Simulation summary

Crystal  Space group  Functional  Result
tetragonal Ca1 Pd2 Y1  No. 123  HSE06  C13 36.74 GPa; C33 104.5 GPa; C44 22.02 GPa; ν_VRH 0.309; isotropic aggregate V_P 3.901 km s⁻¹; S-wave velocity of the polycrystalline material 2.051 km s⁻¹
rhombohedral ordered Mg0.5Zn0.5Se0.5Te0.5  No. 160  PBEsol  C13 29.98 GPa; C33 79.10 GPa; C44 14.31 GPa; ν_VRH 0.333; isotropic aggregate V_P 4.003 km s⁻¹; S-wave velocity of the polycrystalline material 2.005 km s⁻¹
rhombohedral C2 Hf1 Ta1  No. 160  PBEsol  C13 148.1 GPa; C33 611.5 GPa; C44 121.6 GPa; direction-averaged ω_p 4.098 eV; unscreened plasma energy in the basal plane 4.646 eV; intraband plasma frequency ω_p (E ∥ c) 2.687 eV
trigonal ordered AlAs0.25P0.75  No. 156  PBEsol  C13 43.23 GPa; C33 165.1 GPa; C44 34.37 GPa; ν_VRH 0.281; empirically estimated Vickers hardness 6.408 GPa; isotropic aggregate V_P 7.165 km s⁻¹